Calculated properties

compound, case, theory, remark, result
reaction Ni(CH2CHCH2)(Cp)* → Ni(CH2CHCH)(Cp)* + H* on Ni-terminated δ-Ni2Si(100) (axes b < a < c) precovered with 22.9 Ni per nm², surface cell area 1.05 nm², optB88-vdW//rev-vdW-DF2, "the same calculation in rev-vdW-DF2 missed its lab check on clean surfaces' barriers; the barrier may be too high, as the path starts above the reactants' lowest state; the program warned about an electronic state; it binds differently on the clean surface", "TS energy shift, covered minus clean surface, gas-referenced -0.74 eV"
InGaZnO4 with an amorphous structure, "O atom (neighbours Zn at 1.88 Å (which has 4 O), Ga at 1.89 Å (5 O), Ga at 1.96 Å (5 O); 2.8 Å from the defect) at interstitial H (charge -1; as H on metal; nearest metals Zn at 1.6 Å, In at 1.9 Å, Zn at 2.5 Å, Ga at 3.5 Å and Ga at 3.5 Å)", HSE06 ΔSCF on r2SCAN geometries, "not checked against measurements; a learned potential made the glass; usually not the lowest form at this charge; without the cell's charged background, about 0.2 eV higher per unit of positive charge", ΔBE(O 1s) relative to the O mean in the defect-free film -0.41 eV